Calculated properties

## Ge(100)-(2×1):H,OH (one of each per dimer, OH at the same end of every dimer in a row), band of the Hf-O stretch of O bonded to Ge and Hf (mixed with the Ge-O stretch of O bonded to Ge and Hf; one mode per cell) at the reacting site after the step O-H* + HfCl4 → O-HfCl3* + HCl, 1.3 nm² supercell
DFT (PBEsol) results
remark: not checked against measurements; the product may have lower forms; rough, from few k-points
total in-plane IR intensity per cell (both components added): 570 km/mol

## near-interface Si dangling bond backed by three O, SiO₂ on Si₀.₇₅Ge₀.₂₅(001) strained to Si, 3.6 Å into the amorphous SiO2 from interface 2, total charge +1, reaction: Si-H + H on an anion → bare Si + H2
hybrid DFT (HSE06) results
remark: one path at one site in one model; this method missed its lab check
E_initial w.r.t. isolated dangling bond (q = 0) + H₂(g) + hole at the Si₀.₇₅Ge₀.₂₅ VB edge: -0.49 eV
energy of the transition state measured from the separated neutral dangling bond, H₂ gas molecule and hole at the top of the Si₀.₇₅Ge₀.₂₅ valence band: 0.26 eV
final-state energy E_FS measured from the separated neutral dangling bond, gas-phase H₂ and hole at the top of the Si₀.₇₅Ge₀.₂₅ valence band: -0.08 eV

## α-quartz O₂Si, As_O, net spin moment: 1 μB for charge 0, 0 μB for charge -1
HISS results
remark: a lower state was found; such barriers missed their lab check, and real ones can be far lower
classical activation energy for electron capture at charge 0, from the CC diagram: 1.13 eV
activation barrier for capture of an electron at charge 0, Marcus model: 1.06 eV

## HfZrO4 in P-1, interstitial N, an ordered alloy
DD-RSH-CAM results
remark: a lower state may be missing; the guest may have taken a host atom's site; a further charge may be stable; this method missed its lab check
lowest stable charge state: -3 e

## Al(NMe2)3 adsorbed on Ru(0001), with a quarter layer of O in hcp hollows (2×2), molecularly adsorbed at 0.99 per nm²
r2SCAN+rVV10 results
net QTAIM charge of the adsorbate: 0.60 e
adsorbate-induced work-function shift, Δφ: -1.16 eV

## gaseous InBr3(SMe2), name: tribromo(dimethyl sulfide)indium
ωB97X-D3(BJ) results
charge on the In atom from Hirshfeld population analysis (HPA): 0.41 e
Hirshfeld charge per Br atom: -0.24 e
Hirshfeld charge on the dimethyl sulfide ligand: 0.33 e

## aqueous cleavage of the Si-O bond of SiH-O at a corner of the cage Si4O6, whose other corners bear H (a cluster model of hydrogen silsesquioxane) by HF with H3O⁺, explicit solvation by 3 extra waters, 1 molar etchant in preassociated form, associative channel
r2SCAN-D4/SMD//B3LYP-D4 results
remark: this method missed its lab check
Gibbs free energy of the reactant complex relative to the separated reactants at 25 °C: 35.1 kJ/mol
relative Gibbs energy of TS1 (Si-F bond forming and H transfer, 25 °C, separated reactants taken as zero): 41.4 kJ/mol
Gibbs free energy change for forming the intermediate adduct from the separated reactants at 25 °C: 40.4 kJ/mol
ΔG_PC relative to isolated reactants (T = 25 °C): -55.1 kJ/mol

## V_O near the Al₂O₃/4H-SiC(0001) interface, 5.9 Å inside the a-Al₂O₃ layer, measured from interface 1 with the Si-face (0001) of 4H-SiC, site bonded to 3 Al atoms
hybrid DFT (HSE06) results
remark: one site in one model; includes a wider rearrangement of the stack; not converged with the cell's size; a lower structure may be missing; this method missed its lab check
effective correlation energy U_eff at charge state +1: -0.68 eV

## non-crystalline Al₂O₃ with 7.2 surface OH groups per square nanometer, reaction [C6H6N]* + AlMe2(OiPr) → Me* + [C6H6N]AlMe(OiPr) (AlMe2(OiPr) = isopropoxodimethylaluminium) at a full inhibitor layer of aniline (bound by aniline + OH* → C6H6N* + H2O; 4.5 per nm²), surface cell area 1.11 nm², p = 10 Pa
transition-state theory on ωB97M-V//r2SCAN+rVV10 results
remark: not checked against measurements; a higher saddle may lie on the way; an unconfirmed saddle; one patch of a glass that a learned potential made; the slab has a lower form; with estimated vibrations
decadic logarithm of the rate coefficient in s⁻¹ for reaction out of the adsorbed state at 250 °C: -16.6

## elementary step cyclo[C(CH₂CH₃)(SiCl₂)CHCHCHCH]* → C5H4Et* + SiCl₂* on the NiSi(111) surface terminated by both nickel and silicon
RPBE//rev-vdW-DF2 results
remark: not checked against measurements
surface reaction energy ΔE, each adsorbate in its own cell: -0.59 eV

## bare Pt(111), reaction HfCp2Cl2 → Hf(C5H5)Cl2* + C5H5* (HfCp2Cl2 = dichlorobis(cyclopentadienyl)hafnium), 1.07 nm² cell
rev-vdW-DF2//r2SCAN+rVV10 results
remark: not checked against measurements; its electronic state is in doubt
ΔE_rxn (separated reactants → adsorbed products): -3.12 eV

## one Hf adatom on free-standing monolayer 1H-MoS₂ with three vacant S columns around one ring
HSE06+rVV10 on r2SCAN+rVV10 geometries results
remark: not checked against measurements; assumes that the spin changes freely; leaving the opening costs more
E_b for penetration through the sheet, from the landing site: 2.43 eV

## [Ta(H₂NSO₃)(OH)₄(H₂O)] (solvent: water), distorted octahedral, singlet, ligand bound by 1 sulfuryl O; ligand, in any protonation state: sulfamate
B3LYP-D4/C-PCM with no outer waters results
largest harmonic vibrational wave number ν̃: 3825 cm^-1

## isolated slab with 8 metal-atom layers built from bulk Fm-3m HfO₂ in the (110) orientation, 3 H₂O(ads) per side per cell, cell area 36 Å²
one-shot HSE06 on r2SCAN+rVV10 orbitals and geometries results
remark: not checked against measurements; the film left that phase as it relaxed, and what it became depends on the search; some molecules are loosely bound and turn easily; sensitive to the arrangement of H; the k-mesh can miss a band edge
higher of the two faces' vacuum levels minus the valence band edge energy: 8.00 eV
ionization energy of the surface with the lower vacuum level: 6.58 eV
electron affinity E_ea of the termination with the higher vacuum energy: 2.11 eV
E_vac − E_CBM on the side where the vacuum level is lower: 0.68 eV
calculated VBM–CBM gap (counting any surface states): 5.89 eV

## diamond (C), F_C, net spin moment: 1 μB for charge 0, 2 μB for charge -1
DD-r2SCAN results
remark: may be a broken-symmetry spin state; such values missed their lab check
vertical emission energy for recombination of a conduction band electron with the defect in charge state 0: 1.72 eV
optical ionization energy (vertical) for electron detrapping from charge -1: 1.89 eV
vertical emission energy for radiative capture of a hole by the defect in charge state -1: 3.70 eV
vertical optical transition energy for hole ionization at q = 0: 3.87 eV

## unsupported (110) thin film of fluorite-structured CeO₂ (Fm-3m) with 3 cation layers, uncovered surfaces
one-shot HSE06 on r2SCAN+rVV10 orbitals and geometries results
remark: not checked against measurements; one-shot gaps come out too wide in this compound; the k-mesh can miss a band edge
χ (mean of both faces): 1.47 eV
calculated VBM–CBM gap (counting any surface states): 3.84 eV

## 180° domain wall parallel to (101̄0) in Ga₀.₇₅₀La₀.₂₅₀N (wurtzite, P6_3mc), zigzag inversion domain boundary (IDB*), single random configuration of 216 sites
PBEsol on r2SCAN+rVV10 geometries results
remark: not checked against measurements; the walls aren't all flat
domain wall energy: 90 mJ/m²
average activation energy per unit wall area for moving a flat domain wall by one step: 375 mJ/m²

## pseudomorphic Ir on Au(110)
r2SCAN+rVV10 results
pseudomorphic strain of the layer relative to its own face-centred cubic (110) plane (positive when stretched): 7.0 %

## gas-phase ion-pair formation e⁻ + nPrCHO → CH3CH2CHCHO⁺ (rearranged) + H⁻ + e⁻, parent molecule: butanal
B2GP-PLYP-D3(BJ)//ωB97X-D3(BJ) results
remark: not checked against measurements
thermochemical threshold at 0 K: 10.02 eV

## rearrangement of adsorbed Ta(NH₃)I₂ to adsorbed Ta(NH₂)(HI)I on the N-terminated (101̄1) surface of ε-TaN
r2SCAN+rVV10//rev-vdW-DF2 results
remark: the same calculation in rev-vdW-DF2 missed its lab check; the barrier may be far too high, as the path may not begin at the reactant's lowest pose; only an estimate, as no saddle converged
intrinsic activation energy of the surface step, from the adsorbed reactant: 2.08 eV

## Ir(111) surface with a 1/4 ML (2×2) oxygen overlayer in fcc hollow sites, surface Ir atom (bonded to 9 Ir, and to Cl of the adsorbate; 1.2 Å below the adsorbate-free surface's top heavy atom; one of 3 alike) beside reacted SiMeCl3 (split into CH3Cl2Si (on Ir and O) and Cl (on Ir)), areal coverage of 0.98 per square nanometer
r2SCAN ΔSCF on r2SCAN+rVV10 geometries results
remark: its lab check passed, but had no case like this; other products may be lower
E_B(Ir 4f7/2) (E_F = 0, calibrated to one experimental line): 60.43 eV
E_B(Ir 4f7/2) − E_B(substrate Ir 4f7/2): -0.38 eV
initial-state Ir 4f7/2 chemical shift referenced to the substrate signal: -0.41 eV
screening component of the substrate-referenced iridium 4f7/2 binding-energy shift: 0.03 eV

## amorphous In-Ga-Zn-O (In:Ga:Zn = 2:1:1), In atom (bonded to 5 O and 1 H; to 6 O without the defect; 2.26 Å from the defect) at an O vacancy holding two H (charge +2; as one H on metal and a hydroxyl; the missing O was bonded to 4 In; nearest metals In at 2.0 Å, In at 2.3 Å, In at 2.4 Å, In at 2.7 Å and In at 3.6 Å)
DFT (r2SCAN) results
remark: not checked against measurements; a learned potential made the glass; without the cell's charged background, about 0.2 eV higher per unit of positive charge; with the core hole its sign may differ
In 1s binding energy shift in the initial-state approximation, relative to the In mean in the pristine film: 0.57 eV
initial-state In 1s core-level shift (CLS) from the same atom's binding energy in the pristine structure: 0.40 eV

## CH₃N(CH₃)CH₂CHN(CH₃)CH₃ on δ-Ni₂Si(100), Ni-terminated, in the b < a < c axis setting
rev-vdW-DF2 results
net atoms-in-molecules (AIM) charge of the adsorbate: 0.12 e
work function change upon adsorption at one adsorbate per 1.05 nm²: -1.81 eV
highest harmonic wavenumber of the adsorbate: 3049 cm^-1

## benzaldehyde adsorbed on β-Si3N4(0001) with 6.0 NH2 and 6.0 NH per nm², coverage 0.67 per nm², intact
HSE06-D3//r2SCAN+rVV10 results
remark: not checked against measurements
adsorption energy (negative if bound): -0.58 eV

## clean RuO₂(110) surface, aniline adsorbed, 1.18 nm² surface unit cell
RPBE//r2SCAN+rVV10 results
remark: not checked against measurements; its electronic state is in doubt; r2SCAN+rVV10's magnetism here may be an artefact
molecular ΔE_ads (negative for binding): -0.61 eV

## PtO⁻ formation by electron attachment to gas-phase PtO₂ with loss of a neutral oxygen atom
ωB97M-V//ωB97X-D3(BJ) results
remark: not checked against measurements; unsure, as CCSD(T) disagrees
thermochemical threshold at 0 K: 2.23 eV

## N on O's site in amorphous In-Ga oxide (In:Ga = 3:1), at an O site originally bonded to Ga at 1.93 Å, Ga at 1.93 Å, In at 2.13 Å
DFT (r2SCAN) results
remark: a learned potential made the glass; not checked against measurements, and a related check on crystals missed; the RPA puts such levels lower in energy; one site in one model
(1+/1−) level's depth below the conduction band minimum: 0.19 eV

## gas-phase dissociation RhCp2 → RhCp + Cp
r2SCAN-D4//ωB97X-D3(BJ) results
remark: not checked against measurements
bond dissociation energy (BDE) at 0 K: 3.84 eV

## the gas-phase ion-pair formation e⁻ + CH3Br → CH3⁺ + Br⁻ + e⁻
r2SCAN-D4//ωB97X-D3(BJ) results
remark: not checked against measurements
thermochemical threshold at 0 K: 9.64 eV

## reaction Rh(Cp)* → Rh(cyclo[CCHCHCHCH])* + H* on Si-terminated MnP-type RhSi(011) (axes b < a < c)
optB88-vdW//rev-vdW-DF2 results
remark: this method puts whole depositions too far uphill
surface reaction energy ΔE, each adsorbate in its own cell: 0.35 eV

## monoclinic Hf₀.₅Zr₀.₅O₂, space group P21/c, doped with lead (6.25% of cation sites) and containing 3.12% compensating oxygen vacancies, cell and ions relaxed to zero stress, single Hf₁₅Zr₁₅Pb₂O₆₂ SQS cell
DFT (LDA) results
one third of the trace of the static dielectric tensor at fixed strain: 19.8
lowest eigenvalue of the clamped static dielectric tensor: 16.5
intermediate principal value of the clamped static dielectric tensor: 20.9
highest principal component of the static clamped-strain permittivity: 21.9

## polar orthorhombic (Pca21) ZrO2 with Al on 12.5% of the cation sites and compensating vacancies on 3.12% of the O sites, with the dopants filling adjacent cation planes in turn, normal to the polar phase's b axis, stress-free, Zr28Al4O62 cell, single domain, axis 1 the long one and 3 along the polarization as counted from fluorite
DFT (PBEsol) results
remark: not checked against measurements; the polar phase is strongly distorted
C11: 285 GPa
C22: 378 GPa
C33: 384 GPa
C23: 127 GPa
C13: 99 GPa
C12: 112 GPa